Simulation summary

According to r2SCAN, K2AuOH (#11) has a H 1s electron count per atom (filled states) of 0.3 and a band center ε_1s − E_VBM of occupied H states of -4.70 eV.

At the r2SCAN level, LaMn2Al9 (#191) shows an Al 3p electron count per atom (filled states) of 2.1 and a DOS-weighted average of E − EF over occupied Al 3p states of -3.40 eV.

According to r2SCAN, Sc6Ge2SiS3 (#12) has a Sc 3d electron count per atom (filled states) of 1.8, a DOS-weighted average of E − EF over occupied Sc 3d states of -2.51 eV, a Ge 4s electron count per atom (filled states) of 1.4, a DOS-weighted average of E − EF over occupied Ge 4s states of -8.26 eV, a Ge 4p electron count per atom (filled states) of 3.3 and a DOS-weighted average of E − EF over occupied Ge 4p states of -1.77 eV.

At the r2SCAN level, MgPo(BO3)2 (R-3) shows a B 2p electron count per atom (filled states) of 1.0, a band center ε_2p − E_VBM of occupied B states of -4.82 eV, a Po 6p electron count per atom (filled states) of 1.6, a band center ε_6p − E_VBM of occupied Po states of -5.17 eV, an O 2p electron count per atom (filled states) of 5.0 and a band center ε_2p − E_VBM of occupied O states of -3.22 eV.

At the r2SCAN level, LaNi3Au2 (#191) shows a La 5d electron count per atom (filled states) of 2.3, a DOS-weighted average of E − EF over occupied La 5d states of -3.17 eV, a La 4f electron count per atom (filled states) of 0.2, a DOS-weighted average of E − EF over occupied La 4f states of -2.28 eV, a Ni 3d electron count per atom (filled states) of 8.9 and a DOS-weighted average of E − EF over occupied Ni 3d states of -1.30 eV.

At the r2SCAN level, Rh4PdPt3 (#12) shows a Rh 4d electron count per atom (filled states) of 8.2, a DOS-weighted average of E − EF over occupied Rh 4d states of -2.78 eV, a Pd 4d electron count per atom (filled states) of 9.2, a DOS-weighted average of E − EF over occupied Pd 4d states of -3.32 eV, a Pt 5d electron count per atom (filled states) of 8.8 and a DOS-weighted average of E − EF over occupied Pt 5d states of -3.84 eV.

At the r2SCAN level, Ca4IrPd (#15) shows an Ir 5d electron count per atom (filled states) of 8.8, a DOS-weighted average of E − EF over occupied Ir 5d states of -1.96 eV, a Pd 4d electron count per atom (filled states) of 9.7 and a DOS-weighted average of E − EF over occupied Pd 4d states of -2.79 eV.

According to r2SCAN, Y5PtCu4 (P4/mmm) has an Y 4d electron count per atom (filled states) of 2.2, a DOS-weighted average of E − EF over occupied Y 4d states of -2.15 eV, a Pt 5d electron count per atom (filled states) of 9.0, a DOS-weighted average of E − EF over occupied Pt 5d states of -3.56 eV, a Cu 3d electron count per atom (filled states) of 9.7 and a DOS-weighted average of E − EF over occupied Cu 3d states of -3.12 eV.

According to r2SCAN+rVV10, KPbCl3 (#63) has a K 3p electron count per atom (filled states) of 6.0, a band center ε_3p − E_VBM of occupied K states of -12.05 eV, a Pb 6s electron count per atom (filled states) of 2.0, a band center ε_6s − E_VBM of occupied Pb states of -5.99 eV, a Pb 6p electron count per atom (filled states) of 1.3 and a Cl 3p electron count per atom (filled states) of 5.6.

At the r2SCAN+rVV10 level, Zn2Sn2As3P (C2) shows a Zn 3d electron count per atom (filled states) of 10, a band center ε_3d − E_VBM of occupied Zn states of -7.03 eV, a Sn 5s electron count per atom (filled states) of 1.3, a band center ε_5s − E_VBM of occupied Sn states of -8.25 eV, a Sn 5p electron count per atom (filled states) of 2.2 and an As 4s electron count per atom (filled states) of 1.7.

At the r2SCAN level, MgTi3Ni4 (#166) shows a Ti 3d electron count per atom (filled states) of 3.0, a DOS-weighted average of E − EF over occupied Ti 3d states of -2.40 eV, a Ni 3d electron count per atom (filled states) of 8.8 and a DOS-weighted average of E − EF over occupied Ni 3d states of -2.47 eV.

At the r2SCAN level, SrYS2 (#123) shows an Y 4d electron count per atom (filled states) of 2.1, a S 3p electron count per atom (filled states) of 5.0 and a DOS-weighted average of E − EF over occupied S 3p states of -4.84 eV.

According to r2SCAN, La4CoSnBi (#63) has a La 5d electron count per atom (filled states) of 2.1, a DOS-weighted average of E − EF over occupied La 5d states of -1.95 eV, a La 4f electron count per atom (filled states) of 0.2, a DOS-weighted average of E − EF over occupied La 4f states of -1.44 eV, a Co 3d electron count per atom (filled states) of 7.9 and a DOS-weighted average of E − EF over occupied Co 3d states of -2.13 eV.

According to r2SCAN, K2SnF6·H2O (#70) has a K 3p electron count per atom (filled states) of 6.0, a band center ε_3p − E_VBM of occupied K states of -10.21 eV, a Sn 5s electron count per atom (filled states) of 0.5, a band center ε_5s − E_VBM of occupied Sn states of -6.10 eV, a Sn 5p electron count per atom (filled states) of 0.7 and a band center ε_5p − E_VBM of occupied Sn states of -3.84 eV.

At the r2SCAN level, Sc2TiRu3 (#123) shows a Sc 3d electron count per atom (filled states) of 1.8, a DOS-weighted average of E − EF over occupied Sc 3d states of -1.84 eV, a Ti 3d electron count per atom (filled states) of 2.7, a DOS-weighted average of E − EF over occupied Ti 3d states of -2.11 eV, a Ru 4d electron count per atom (filled states) of 7.5 and a DOS-weighted average of E − EF over occupied Ru 4d states of -1.93 eV.

At the r2SCAN level, Ba2Sc3Sn4 (#14) shows a Sn 5p electron count per atom (filled states) of 3.5 and a DOS-weighted average of E − EF over occupied Sn 5p states of -1.92 eV.